Q: What does DD-PBE0 + transition-state theory with r2SCAN prefactors give for hydrogen interstitial (H_i) in a-In-Ga-Zn-O with In:Ga:Zn = 2:1:1 (remark: a learned potential made the glass; the activation energy is too high, to judge by measurements)?
A: The standard deviation among samples of the activation energy of the defect diffusivity D, charge +1, 100 to 400 °C is 0.23 eV.